DFT results

compound	symmetry	system	theory	remark	average phonon-defect scattering rate at 0.5 THz due to the mass difference only [ns⁻¹]	average phonon-defect scattering rate at 1 THz due to the mass difference only [ns⁻¹]	average phonon-defect scattering rate at 1.5 THz due to the mass difference only [ns⁻¹]	average phonon-defect scattering rate at 2 THz due to the mass difference only [ns⁻¹]	average phonon-defect scattering rate at 3 THz due to the mass difference only [ns⁻¹]	average phonon-defect scattering rate at 4 THz due to the mass difference only [ns⁻¹]
ZnInGaO4 (indium gallium zinc oxide)	R3m	substitutional Y impurity at the In site (Y_In), ordered model, charge q = 0, n_def = 1×10²⁰ cm⁻³	r2SCAN + T-matrix and Boltzmann transport	this method missed its lab check; the real, disordered material conducts heat much less well	0.00078	0.012	0.067	0.19	11	4.8